Calculated properties

crystal & space group & functional & plasma frequency [eV] & rms Fermi velocity [×10⁵ m/s] & resistivity times mean free path [×10⁻¹⁶ Ω m²] & lowest plasma frequency [eV] & highest plasma frequency [eV] & resistivity times mean free path along best axis [×10⁻¹⁶ Ω m²] \\
\hline
Ni4Zn8In & I4/mmm, #139 & r²SCAN & 6.31 & 7.24 & 9.27 & 4.68 & 6.99 & 7.60 \\
Mg3Ir8B6 & Fmmm, #69 & r²SCAN & 3.10 & 5.46 & 28.9 & 2.84 & 3.46 & 23.3 \\
BaLaPt10 & Pmmm, #47 & r²SCAN & 4.54 & 4.78 & 12.2 & 3.92 & 5.58 & 8.08 \\
Sr2GeSi & P21/m & r²SCAN & 2.40 & 4.78 & 43.3 & 1.49 & 3.16 & 26.5 \\
Pd7GaAs2 & I4/mmm, #139 & r²SCAN & 4.42 & 6.56 & 17.9 & 4.26 & 4.73 & 16.6 \\
Mg8IrAu2 & C2/m, #12 & r²SCAN & 5.37 & 7.71 & 14.0 & 4.45 & 5.92 & 11.7 \\
Au2PdSn & P4/mmm & r²SCAN & 6.62 & 8.41 & 9.67 & 6.61 & 6.63 & 9.02 \\
CuAuSe3 & Pnma, #62 & r²SCAN & 1.13 & 1.82 & 79.2 & 0.60 & 1.37 & 54.7 \\
MnFe2Ni & I4/mmm, #139 & r²SCAN & 4.41 & 3.71 & 10.7 & 4.07 & 4.57 & 10.2 \\
La3RhAl3Ge2 & P-62m, #189 & r²SCAN & 2.46 & 4.16 & 34.8 & 2.22 & 2.88 & 23.1 \\
ScRhGa & Pnma, #62 & r²SCAN & 3.37 & 3.34 & 15.5 & 2.68 & 4.05 & 11.4 \\
V6CrAl & Amm2, #38 & r²SCAN & 2.84 & 1.83 & 12.8 & 2.27 & 3.64 & 8.16 \\